Calculated properties

Compound	System	Theory	Remark	r(Cl_ads–Zn_surf) [Å]	Height h above the top non-H atom of the adsorbate-free slab [Å]
hydroxylated w-ZnO(0001) with a bridging OH coverage of 5.6 nm⁻²	Cl atom (bonded to Zn of the surface) of reacted Si2Cl6 (split into Cl5Si2 (on O) and Cl (on Zn)), areal coverage of 0.92 per square nanometer	r2SCAN+rVV10	the slab has an unscreened polarization field; other products may be lower	2.40	0.6